First-principles data

compound	theory	remark	surface-normal component of the film material's bulk electronic dielectric tensor
Pn-3m SiC2N4(110) (distorted by relaxation)/single-layer HfSe2 junction	r²SCAN+rVV10	this method missed its lab check	2.49
Pn-3m SiC2N4(100) (distorted by relaxation)/P42/mnm MoO2(001) junction	r²SCAN+rVV10	this method missed its lab check	2.49
P4mm BaTiO3(100) (distorted by relaxation)/P-6m2 WC(10-10) junction	r²SCAN+rVV10	this method missed its lab check	5.81
P4mm BaTiO3(210) (distorted by relaxation)/Pm-3m RuAl(110) junction	r²SCAN+rVV10	this method missed its lab check	5.81